Computed values

| crystal | space group | functional | remark | result |
|---|---|---|---|---|
| Hf-Fe-Pt-Al compound HfFePtAl | F4̄3m | GGA-PBEsol | - | elastic stiffness coefficient c12 165.1 GPa; elastic stiffness coefficient c44 85.18 GPa; highest spin moment of any atom 1.091 μ_B; Voigt-Reuss-Hill Poisson ratio ν_VRH 0.351; aggregate compressional wave velocity VP 4.663 km/s; transverse wave speed cT in a polycrystalline solid 2.233 km/s |
| Mn-Fe-Ga compound MnFeGa | I4mm | r²SCAN | doubtful: it relaxed to a cell whose proportions differ from the given one's by over 8% | elastic stiffness coefficient c12 33.87 GPa; elastic stiffness coefficient c13 74.59 GPa; elastic stiffness coefficient c33 172.8 GPa; elastic stiffness coefficient c44 73.27 GPa; highest spin moment of any atom 3.768 μ_B; Voigt-Reuss-Hill Poisson ratio ν_VRH 0.275 |
| Hf-Ir-Co-In compound HfIrCoIn | F4̄3m | GGA-PBEsol | - | elastic stiffness coefficient c12 164.1 GPa; elastic stiffness coefficient c44 102.0 GPa; highest spin moment of any atom 0.970 μ_B; Voigt-Reuss-Hill Poisson ratio ν_VRH 0.333; aggregate compressional wave velocity VP 4.515 km/s; transverse wave speed cT in a polycrystalline solid 2.260 km/s |
| FePtPdNi | R3m | GGA-PBEsol | - | elastic stiffness coefficient c12 157.1 GPa; elastic stiffness coefficient c13 136.4 GPa; elastic stiffness coefficient c33 390.0 GPa; elastic stiffness coefficient c44 78.89 GPa; highest spin moment of any atom 2.920 μ_B; Voigt-Reuss-Hill Poisson ratio ν_VRH 0.314 |
| CoPdNi2 | I-4m2 | GGA-PBEsol | - | elastic stiffness coefficient c12 189.0 GPa; elastic stiffness coefficient c13 174.8 GPa; elastic stiffness coefficient c33 310.4 GPa; elastic stiffness coefficient c44 132.0 GPa; highest spin moment of any atom 1.844 μ_B; Voigt-Reuss-Hill Poisson ratio ν_VRH 0.304 |
| Co-Pd compound CoPd₂ | I4/mmm | GGA-PBEsol | - | elastic stiffness coefficient c12 95.75 GPa; elastic stiffness coefficient c13 171.5 GPa; elastic stiffness coefficient c33 281.8 GPa; elastic stiffness coefficient c44 118.5 GPa; highest spin moment of any atom 2.045 μ_B; Voigt-Reuss-Hill Poisson ratio ν_VRH 0.309 |